* BaPb3Se4 (Cmmm): DFT-PBEsol (remark: doubtful) average ε_∞ 14.50, long-wavelength index of refraction (isotropic average) 3.808
* CsAgCdSe2 (Cmme): r²SCAN+D3(BJ)-ATM average ε_∞ 4.948, long-wavelength index of refraction (isotropic average) 2.224
* Rb2K2Na4SeS3 (I4mm): DFT-PBEsol average ε_∞ 3.725, long-wavelength index of refraction (isotropic average) 1.930, birefringence n_∥ − n_⊥ relative to the optic axis 0.001
* Mg2Cd2Zn2Se3S3 (P1): DFT (r2SCAN) average ε_∞ 5.187, long-wavelength index of refraction (isotropic average) 2.277
* LiCd2AlO4 (I-42m): r²SCAN+D3(BJ)-ATM average ε_∞ 3.678, long-wavelength index of refraction (isotropic average) 1.918
* Sc2Se2Te (Immm): DFT-PBEsol (remark: doubtful) average ε_∞ 12.47, long-wavelength index of refraction (isotropic average) 3.531
* MgZnS2 (I-42d): EV93 average ε_∞ 4.404, long-wavelength index of refraction (isotropic average) 2.099, birefringence n_∥ − n_⊥ relative to the optic axis 0.015
* Cs2Rb2MgCd3P4 (Fmm2): DFT-PBEsol (remark: doubtful) average ε_∞ 8.201, long-wavelength index of refraction (isotropic average) 2.864